First-principles data

compound	case	method	remark	result
adsorbed CHC on the Al/Ru-terminated (110) surface of RuAl	A = 1.01 nm²	r2SCAN+rVV10//rev-vdW-DF2	not checked against measurements; the slab's lower magnetic state isn't used	mean formation energy per adsorbate (1.0 per nm², against CH4(g) and H2(g)) 2.43 eV; mean formation energy per adsorbate (2.0 per nm², against CH4(g) and H2(g)) 2.35 eV; mean formation energy per adsorbate (3.0 per nm², against CH4(g) and H2(g)) 2.39 eV; mean formation energy per adsorbate (3.9 per nm², against CH4(g) and H2(g)) 2.36 eV; mean formation energy per adsorbate (4.9 per nm², against CH4(g) and H2(g)) 2.59 eV; mean formation energy per adsorbate (5.9 per nm², against CH4(g) and H2(g)) 2.70 eV
F adatom layer on the (111) face of copper	A = 0.9 nm²	optB88-vdW//rev-vdW-DF2	-	mean formation energy per adsorbate (1.1 per nm², against F2(g)) -2.93 eV; mean formation energy per adsorbate (4.4 per nm², against F2(g)) -2.92 eV; mean formation energy per adsorbate (6.7 per nm², against F2(g)) -2.88 eV; mean formation energy per adsorbate (8.9 per nm², against F2(g)) -2.83 eV; mean formation energy per adsorbate (11.1 per nm², against F2(g)) -2.72 eV; mean formation energy per adsorbate (13.3 per nm², against F2(g)) -2.55 eV
an adlayer of atomic N on Ru(10-11)	0.93 nm² cell	rev-vdW-DF2	-	mean formation energy per adsorbate (1.1 per nm², against N2(g)) -1.18 eV; mean formation energy per adsorbate (4.3 per nm², against N2(g)) -1.04 eV; mean formation energy per adsorbate (7.6 per nm², against N2(g)) -0.82 eV; mean formation energy per adsorbate (8.6 per nm², against N2(g)) -0.76 eV; mean formation energy per adsorbate (9.7 per nm², against N2(g)) -0.61 eV; mean formation energy per adsorbate (11.9 per nm², against N2(g)) -0.30 eV
an adlayer of CH2CHCH2 on Co/Si-terminated CoSi(100)	1.17 nm² cell	r2SCAN+rVV10//rev-vdW-DF2	not checked against measurements; the slab's lower magnetic state isn't used	mean formation energy per adsorbate (6.8 per nm², against CH4(g) and H2(g)) 3.36 eV
adsorbed layer of H atoms on Al-terminated Al$_{3}$Ti(110)	A = 1.4 nm²	RPBE//rev-vdW-DF2	not checked against measurements	mean formation energy per adsorbate (0.7 per nm², against H2(g)) 0.01 eV; mean formation energy per adsorbate (4.3 per nm², against H2(g)) 0.02 eV; mean formation energy per adsorbate (6.4 per nm², against H2(g)) 0.02 eV; mean formation energy per adsorbate (8.6 per nm², against H2(g)) 0.01 eV; mean formation energy per adsorbate (10.7 per nm², against H2(g)) 0.02 eV; mean formation energy per adsorbate (12.9 per nm², against H2(g)) 0.02 eV
adlayer of atomic Br on Al-terminated γ-TiAl(110)	A = 1.37 nm²	optB88-vdW//rev-vdW-DF2	not checked against measurements; the surface itself rearranges; at best metastable in rev-vdW-DF2; may be far too high, as forms that rebuild the surface were set aside	mean formation energy per adsorbate (9.5 per nm², against Br2(g)) -1.87 eV
adsorbed NH$_{2}$ on the Al/Co-terminated (110) surface of CoAl	A = 0.91 nm²	optB88-vdW//rev-vdW-DF2	not checked against measurements	mean formation energy per adsorbate (1.1 per nm², against NH3(g) and H2(g)) -0.66 eV; mean formation energy per adsorbate (4.4 per nm², against NH3(g) and H2(g)) -0.61 eV; mean formation energy per adsorbate (8.8 per nm², against NH3(g) and H2(g)) -0.55 eV; mean formation energy per adsorbate (9.9 per nm², against NH3(g) and H2(g)) -0.43 eV; mean formation energy per adsorbate (11.0 per nm², against NH3(g) and H2(g)) -0.35 eV; mean formation energy per adsorbate (13.2 per nm², against NH3(g) and H2(g)) -0.09 eV
an adlayer of OH on Mo(110)	1.12 nm² cell	r2SCAN+rVV10//rev-vdW-DF2	-	mean formation energy per adsorbate (0.9 per nm², against H2O(g) and H2(g)) -1.56 eV; mean formation energy per adsorbate (2.7 per nm², against H2O(g) and H2(g)) -1.57 eV; mean formation energy per adsorbate (5.3 per nm², against H2O(g) and H2(g)) -1.51 eV; mean formation energy per adsorbate (8.0 per nm², against H2O(g) and H2(g)) -1.47 eV; mean formation energy per adsorbate (10.7 per nm², against H2O(g) and H2(g)) -1.44 eV; mean formation energy per adsorbate (14.3 per nm², against H2O(g) and H2(g)) -1.35 eV